compound & space group & theory & spin polarisation of the current, negative for the minority spin [%] & lowest plasma frequency of any direction [eV] & highest plasma frequency of any direction [eV] & resistivity times mean free path [10⁻¹⁶ Ω m²] & resistivity times mean free path, along the best axis [10⁻¹⁶ Ω m²] & resistivity times mean free path, along the worst axis [10⁻¹⁶ Ω m²] \\
\hline
RbNi2P2 & C2/m & r²SCAN & 0.00 & 0.64 & 4.39 & 25.7 & 14.1 & 610.8 \\
HfW$_3$ & Immm & r²SCAN & 0.00 & 4.90 & 6.21 & 9.6 & 8.3 & 12.2 \\
Os$_4$AlSi$_3$ & P4/mmm & r²SCAN & 0.00 & 5.52 & 6.19 & 12.4 & 11.7 & 13.9 \\
Cs$_2$BaIr & Cmcm & r²SCAN & 0.00 & 1.29 & 2.19 & 56.6 & 38.6 & 98.5 \\
Ti$_4$N$_3$ & R$\bar{3}$m & r²SCAN & 0.00 & 3.29 & 3.96 & 13.7 & 11.3 & 15.2 \\
MgAl3 & Pm-3m & r²SCAN & 0.00 & 9.84 & 9.84 & 7.2 & 7.2 & 7.2 \\
ScHf$_3$N$_4$ & Pm$\bar{3}$m & r²SCAN & 0.00 & 8.02 & 8.02 & 8.3 & 8.3 & 8.3 \\